Computed values

r2SCAN+U run on CuFe₂Ti₃(PO₄)₆ in P1, no. 1 finished: site moments (Cu) = -0.76 μB